Computed values

gaseous SiCl3, name: silicon trichloride by ωB97X-D3(BJ) => ZPVE 0.140 eV
a-HfO2 with an OH site density of 6.7 sites/nm², MoCl5 adsorbed on a full inhibitor layer of 3-hexyne (bound by hexyne + H* → C6H11*; 2.5 per nm²), less one molecule per cell,, 1.19 nm² slab cell, gas phase at 10 Pa by transition-state theory on optB88-vdW//r²SCAN+rVV10 (remark: not checked against measurements; one patch of a glass that a learned potential made; with estimated vibrations) => log10(equilibrium coverage) of the molecularly adsorbed species at 400 °C, as a fraction of sites and with reactions neglected -3.9
reaction Co(tmeda)Cl* + AlH(CH3)2Cl* → Co(tmeda)(CH3)Cl* + AlH(CH3)Cl* on Al/Co-terminated CoAl(110), tmeda: tetramethylethylenediamine by rev-vdW-DF2 (remark: this method puts whole depositions too far uphill) => reaction energy relative to isolated adsorbed species, without coadsorbate interactions -0.07 eV
[WOF(OH)2(H2O)2] dissolved in water, spin-1/2, in a distorted octahedral environment by ωB97M-V/SMD//B3LYP-D4 with no outer waters => intrinsic atomic orbital (IAO) charge of the W atom 1.94 e, partial charge of the coordinated fluorine atom in the intrinsic atomic orbital basis -0.63 e, mean IAO partial charge on the H₂O ligands 0.17 e, mean IAO partial charge on the OH ligands -0.47 e, intrinsic atomic orbital (IAO) partial charge of the oxo ligand -0.70 e, most positive IAO partial charge among the hydrogen atoms 0.447 e
α-cristobalite SiO2(101) surface with 4.9 single silanols/nm², etch step (*NH)SiF3 + HF(g) + H2O(g) → *NH2 + H2O(g) + SiF4(g) (HF breaking the last Si-N back bond, with H2O as the proton's relay), 1.63 nm² slab model by r²SCAN+rVV10 => length of the newly formed N–H bond in the product 1.01 Å
bond scission of adsorbed BH3 that gives BH2* and H* on tungsten (110) by harmonic transition-state theory on RPBE//rev-vdW-DF2 => log10 of the forward rate constant in s⁻¹ at 200 °C 10.7, log10 of the forward rate constant in s⁻¹ at 300 °C 11.3, log10 of the forward rate constant in s⁻¹ at 400 °C 11.7, log10 of the backward rate constant in site⁻¹ s⁻¹ at 300 °C and unit coverages 7.8, log10 of the reactive sticking coefficient at 300 °C 0.0
polar orthorhombic (Pca21) ZrO2 with Er on 6.25% of the cation sites and compensating vacancies on 1.56% of the O sites, (001) film at 0% biaxial strain, one quasi-random Zr30Er2O63 cell, single domain, axis 1 the long one and 3 along the polarization as counted from fluorite by DFT-LDA (remark: not checked against measurements) => stiffness coefficient C11 382 GPa, stiffness coefficient C22 382 GPa, stiffness coefficient C33 372 GPa, stiffness coefficient C23 133 GPa, stiffness coefficient C13 131 GPa, stiffness coefficient C12 164 GPa
gaseous CrS2, name: chromium disulfide by ωB97X-D3(BJ) => central atom–ligand distance d(Cr–S) 2.052 Å, angle S-Cr-S 121 °
intermediate in the aqueous oxidation of the Ge-Si bond of GeF3-SiH3 (a cluster model of SiGe) by H2O2, 3 further explicit waters, etchant at 1 mol/L, multistep oxidation; at this point: with the bond broken and nothing in its place by ωB97M-V/SMD//B3LYP-D4 => intrinsic atomic orbital partial charge on the central germanium atom 1.02 e, partial charge on the leaving silicon from intrinsic atomic orbital analysis 1.03 e
Ni diffusion along the Σ5 (210)[001] symmetric tilt grain boundary in fcc Ag by RPBE (remark: the same calculation in r2SCAN missed its lab check; may depend on the cell's width) => activation energy Q for diffusion parallel to [001], incl. any defect formation 0.77 eV, activation energy Q for diffusion parallel to [1-20], incl. any defect formation 0.83 eV, activation energy in the easiest direction minus the bulk value -0.69 eV, ΔQ + E_seg for the direction of lowest activation energy, with ΔQ = Qgb − Q_bulk -0.95 eV
TiO2:Ba (rutile, 1 Ba_Ti + 1 V_O in 16 f.u.), space group P1, fully optimized lattice, most stable atomic arrangement found by DD-PBE0 on r²SCAN+rVV10 geometries (remark: not checked against measurements; the rutile cell is partly reconstructed; the rutile cell can't hold a distortion that may lower it) => calculated energy gap 3.57 eV
Si0.5Ge0.5(100)-(2×1) with one F per dimer atom, etch step (*Ge)GeF3 + H(g) → *Ge• + GeHF3(g) (H• breaking the last Ge-Ge back bond; once the site has reacted with 2 F2), A = 1.22 nm² per surface cell by r²SCAN+rVV10 (remark: one random arrangement of the alloy) => difference in zero-point vibrational energy between the separated products and the separated reactants 0.18 eV